Simulation summary

crystal; symmetry; functional; result
ordered MgW0.5Mo0.5; P4mm, no. 99; MACE-MPA-0 (machine-learned potential); bulk modulus 98 GPa
SrPbSn2O6; I-42m, no. 121; WC; mean electron effective mass 0.41 m_e